Computed values

underdense amorphous InGaZnO₄ of density 5.53 g/cm³, O atom (bonded to 3 In and 1 Zn; 2.83 Å from the defect) at interstitial H (charge -1; as H on metal; nearest metals In at 1.9 Å, In at 2.3 Å, Ga at 3.2 Å, In at 3.2 Å and In at 3.3 Å) / r2SCAN meta-GGA (remark: not checked against measurements; a learned potential made the glass; usually not the lowest form at this charge; without the cell's charged background, about 0.2 eV higher per unit of positive charge; with the core hole its sign may differ) / O 1s binding energy shift without final-state effects, relative to the O average in the defect-free film: 0.42 eV / O 1s BE shift (initial state only, same atom, defective minus pristine): -0.04 eV
amorphous mixed oxide of indium, gallium and zinc in the atomic proportions 2:1:1, O atom (bonded to 3 In and 1 Zn; 2.76 Å from the defect) at interstitial H (charge -1; as a hydroxyl; nearest metals In at 2.5 Å, In at 2.7 Å, Zn at 2.7 Å, In at 2.8 Å and Ga at 3.0 Å) / r2SCAN meta-GGA (remark: not checked against measurements; a learned potential made the glass; metals trap two of the electrons, and in HSE06 such forms are almost never as stable as charge +1; includes a lasting rearrangement of the glass; without the cell's charged background, about 0.2 eV higher per unit of positive charge; with the core hole its sign may differ) / O 1s binding energy shift without final-state effects, relative to the O average in the defect-free film: 0.24 eV / O 1s BE shift (initial state only, same atom, defective minus pristine): 0.36 eV
amorphous In-Ga-Zn oxide (In:Ga:Zn = 1:1:4), O atom (bonded to 1 In and 3 Zn; 3.97 Å from the defect) at an O vacancy holding one H (charge -1; as H on metal; the missing O was bonded to 1 In and 3 Zn; nearest metals Zn at 1.6 Å, Zn at 1.8 Å, In at 2.0 Å, Zn at 2.1 Å and Zn at 3.5 Å) / r2SCAN meta-GGA (remark: not checked against measurements; a learned potential made the glass; it may ionize in a larger cell; metals trap two of the electrons, and in HSE06 such forms are almost never as stable as charge +1; without the cell's charged background, about 0.2 eV higher per unit of positive charge; with the core hole its sign may differ) / O 1s binding energy shift without final-state effects, relative to the O average in the defect-free film: 0.01 eV / O 1s BE shift (initial state only, same atom, defective minus pristine): -0.05 eV
amorphous mixed oxide of indium, gallium and zinc in the atomic proportions 3:1:2, O atom (bonded to 3 In and 1 Zn; 3.88 Å from the defect) at an O vacancy holding two H (charge +2; as one H on metal and a hydroxyl; the missing O was bonded to 2 In and 1 Ga; nearest metals Ga at 1.8 Å, In at 2.2 Å, In at 2.4 Å, Ga at 3.4 Å and Zn at 3.5 Å) / r2SCAN meta-GGA (remark: not checked against measurements; a learned potential made the glass; without the cell's charged background, about 0.2 eV higher per unit of positive charge; with the core hole its sign may differ) / O 1s binding energy shift without final-state effects, relative to the O average in the defect-free film: 0.19 eV / O 1s BE shift (initial state only, same atom, defective minus pristine): 0.12 eV
amorphous mixed oxide of indium, gallium and zinc in the atomic proportions 1:2:1, O atom (bonded to 2 Ga and 1 Zn; 2.53 Å from the defect) at interstitial H (charge -1; as H on metal; nearest metals In at 1.8 Å, Ga at 2.2 Å, Ga at 2.7 Å, Zn at 3.1 Å and In at 3.1 Å) / r2SCAN meta-GGA (remark: not checked against measurements; a learned potential made the glass; usually not the lowest form at this charge; without the cell's charged background, about 0.2 eV higher per unit of positive charge; with the core hole its sign may differ) / O 1s binding energy shift without final-state effects, relative to the O average in the defect-free film: -0.01 eV / O 1s BE shift (initial state only, same atom, defective minus pristine): -0.13 eV
amorphous mixed oxide of indium, gallium and zinc in the atomic proportions 5:1:3, O atom (bonded to 2 In and 2 Zn; 3.21 Å from the defect) (the higher in shift of 2 such) at an O vacancy holding one H (charge +1; as H on metal; the missing O was bonded to 3 In and 1 Zn; nearest metals Zn at 1.8 Å, In at 2.2 Å, In at 2.3 Å, In at 2.5 Å and In at 3.6 Å) / r2SCAN meta-GGA (remark: not checked against measurements; a learned potential made the glass; without the cell's charged background, about 0.2 eV higher per unit of positive charge; with the core hole its sign may differ) / O 1s binding energy shift without final-state effects, relative to the O average in the defect-free film: 0.23 eV / O 1s BE shift (initial state only, same atom, defective minus pristine): 0.04 eV
amorphous In-Zn oxide (In:Zn = 1:3), O atom (bonded to 1 In and 3 Zn; 3.08 Å from the defect) at an O vacancy holding two H (charge +2; as one H on metal and a hydroxyl; the missing O was bonded to 1 In and 3 Zn; nearest metals Zn at 1.9 Å, Zn at 1.9 Å, In at 2.4 Å, Zn at 2.5 Å and Zn at 3.0 Å) / r2SCAN meta-GGA (remark: not checked against measurements; a learned potential made the glass; without the cell's charged background, about 0.2 eV higher per unit of positive charge; with the core hole its sign may differ) / O 1s binding energy shift without final-state effects, relative to the O average in the defect-free film: 0.39 eV / O 1s BE shift (initial state only, same atom, defective minus pristine): 0.25 eV
amorphous mixed oxide of indium, gallium and zinc in the atomic proportions 1:3:6, O atom (bonded to 4 Zn; 2.51 Å from the defect) at an O vacancy holding two H (charge 0; as two H on metals; the missing O was bonded to 1 Ga and 3 Zn; nearest metals Ga at 1.9 Å, Zn at 2.0 Å, Zn at 2.0 Å, Zn at 2.3 Å and Ga at 3.4 Å) / r2SCAN meta-GGA (remark: not checked against measurements; a learned potential made the glass; with the core hole its sign may differ) / O 1s binding energy shift without final-state effects, relative to the O average in the defect-free film: -0.06 eV / O 1s BE shift (initial state only, same atom, defective minus pristine): 0.15 eV
amorphous gallium-zinc oxide (5:1 Ga:Zn), O atom (bonded to 3 Ga; 2.83 Å from the defect) at interstitial H (charge -1; as a hydroxyl; nearest metals Ga at 2.3 Å, Zn at 2.4 Å, Ga at 2.5 Å, Ga at 2.6 Å and Ga at 2.7 Å) / r2SCAN meta-GGA (remark: not checked against measurements; a learned potential made the glass; metals trap two of the electrons, and in HSE06 such forms are almost never as stable as charge +1; includes a lasting rearrangement of the glass; without the cell's charged background, about 0.2 eV higher per unit of positive charge; with the core hole its sign may differ) / O 1s binding energy shift without final-state effects, relative to the O average in the defect-free film: 0.17 eV / O 1s BE shift (initial state only, same atom, defective minus pristine): 0.13 eV
amorphous mixed oxide of indium, gallium and zinc in the atomic proportions 1:1:2, O atom (bonded to 1 In and 3 Zn; 2.98 Å from the defect) at an O vacancy (charge 0; the missing O was bonded to 2 Ga and 1 Zn; nearest metals Ga at 1.4 Å, Ga at 1.4 Å, Zn at 2.1 Å, In at 3.1 Å and Zn at 3.2 Å) / r2SCAN meta-GGA (remark: not checked against measurements; a learned potential made the glass; with the core hole its sign may differ) / O 1s binding energy shift without final-state effects, relative to the O average in the defect-free film: -0.10 eV / O 1s BE shift (initial state only, same atom, defective minus pristine): -0.20 eV
amorphous indium-zinc oxide (1:5 In:Zn), O atom (bonded to 2 In and 2 Zn; to 2 In and 3 Zn without the defect; 2.44 Å from the defect) at an O vacancy (charge +2; the missing O was bonded to 3 In; nearest metals In at 2.1 Å, In at 2.3 Å, In at 2.9 Å, Zn at 2.9 Å and Zn at 3.1 Å) / r2SCAN meta-GGA (remark: not checked against measurements; a learned potential made the glass; includes a lasting rearrangement of the glass; without the cell's charged background, about 0.2 eV higher per unit of positive charge; with the core hole its sign may differ) / O 1s binding energy shift without final-state effects, relative to the O average in the defect-free film: -0.09 eV / O 1s BE shift (initial state only, same atom, defective minus pristine): -0.08 eV
amorphous indium-gallium oxide (1:1 In:Ga), O atom (bonded to 3 In; 3.11 Å from the defect) at an O vacancy holding one H (charge -1; as H on metal; the missing O was bonded to 2 In and 1 Ga; nearest metals In at 1.8 Å, In at 2.1 Å, Ga at 2.1 Å, In at 3.7 Å and Ga at 3.7 Å) / r2SCAN meta-GGA (remark: not checked against measurements; a learned potential made the glass; metals trap two of the electrons, and in HSE06 such forms are almost never as stable as charge +1; without the cell's charged background, about 0.2 eV higher per unit of positive charge; with the core hole its sign may differ) / O 1s binding energy shift without final-state effects, relative to the O average in the defect-free film: -0.01 eV / O 1s BE shift (initial state only, same atom, defective minus pristine): -0.04 eV
amorphous In2O3, O atom (bonded to 3 In; 3.07 Å from the defect) (the lower in shift of 2 such) at an O vacancy holding one H (charge +1; as H on metal; the missing O was bonded to 4 In; nearest metals In at 1.9 Å, In at 2.2 Å, In at 2.3 Å, In at 2.5 Å and In at 3.7 Å) / r2SCAN meta-GGA (remark: not checked against measurements; a learned potential made the glass; without the cell's charged background, about 0.2 eV higher per unit of positive charge; with the core hole its sign may differ) / O 1s binding energy shift without final-state effects, relative to the O average in the defect-free film: -0.15 eV / O 1s BE shift (initial state only, same atom, defective minus pristine): 0.11 eV
amorphous mixed oxide of indium, gallium and zinc in the atomic proportions 4:2:3, O atom (bonded to 3 In and 1 Zn; 2.91 Å from the defect) at interstitial H (charge +1; as a hydroxyl; nearest metals Zn at 2.4 Å, Zn at 2.5 Å, Ga at 2.6 Å, In at 2.7 Å and In at 2.8 Å) / r2SCAN meta-GGA (remark: not checked against measurements; a learned potential made the glass; without the cell's charged background, about 0.2 eV higher per unit of positive charge; with the core hole its sign may differ) / O 1s binding energy shift without final-state effects, relative to the O average in the defect-free film: -0.08 eV / O 1s BE shift (initial state only, same atom, defective minus pristine): 0.13 eV
amorphous mixed oxide of indium, gallium and zinc in the atomic proportions 1:3:2, O atom (bonded to 1 In and 2 Ga; 2.96 Å from the defect) at an O vacancy (charge 0; the missing O was bonded to 2 In and 1 Ga; nearest metals In at 1.6 Å, Ga at 1.9 Å, In at 2.0 Å, Ga at 3.2 Å and Ga at 3.2 Å) / r2SCAN meta-GGA (remark: not checked against measurements; a learned potential made the glass; with the core hole its sign may differ) / O 1s binding energy shift without final-state effects, relative to the O average in the defect-free film: 0.28 eV / O 1s BE shift (initial state only, same atom, defective minus pristine): 0.15 eV
amorphous In-Ga-Zn oxide (In:Ga:Zn = 10:1:1), O atom (bonded to 4 In; 1.88 Å from the defect) at an O vacancy holding one H (charge -1; as H on metal; the missing O was bonded to 4 In; nearest metals In at 1.7 Å, In at 1.9 Å, In at 2.2 Å, In at 3.1 Å and In at 3.7 Å) / r2SCAN meta-GGA (remark: not checked against measurements; a learned potential made the glass; it may ionize in a larger cell; metals trap two of the electrons, and in HSE06 such forms are almost never as stable as charge +1; without the cell's charged background, about 0.2 eV higher per unit of positive charge; with the core hole its sign may differ) / O 1s binding energy shift without final-state effects, relative to the O average in the defect-free film: 0.08 eV / O 1s BE shift (initial state only, same atom, defective minus pristine): 0.35 eV
amorphous mixed oxide of indium, gallium and zinc in the atomic proportions 2:2:1, O atom (bonded to 3 In and 1 Ga; to 2 In and 1 Ga without the defect; 3.49 Å from the defect) at interstitial H (charge +1; as a hydroxyl; nearest metals Zn at 2.3 Å, In at 2.5 Å, Zn at 2.6 Å, In at 2.6 Å and In at 2.8 Å) / r2SCAN meta-GGA (remark: not checked against measurements; a learned potential made the glass; without the cell's charged background, about 0.2 eV higher per unit of positive charge; with the core hole its sign may differ) / O 1s binding energy shift without final-state effects, relative to the O average in the defect-free film: 0.28 eV / O 1s BE shift (initial state only, same atom, defective minus pristine): 0.65 eV
amorphous mixed oxide of indium, gallium and zinc in the atomic proportions 4:1:1, O atom (bonded to 2 In and 2 Ga; 3.55 Å from the defect) at interstitial H (charge -1; as a hydroxyl; nearest metals Zn at 2.3 Å, In at 2.5 Å, In at 2.6 Å, In at 2.6 Å and In at 2.8 Å) / r2SCAN meta-GGA (remark: not checked against measurements; a learned potential made the glass; it may ionize in a larger cell; metals trap two of the electrons, and in HSE06 such forms are almost never as stable as charge +1; without the cell's charged background, about 0.2 eV higher per unit of positive charge; with the core hole its sign may differ) / O 1s binding energy shift without final-state effects, relative to the O average in the defect-free film: -0.10 eV / O 1s BE shift (initial state only, same atom, defective minus pristine): -0.06 eV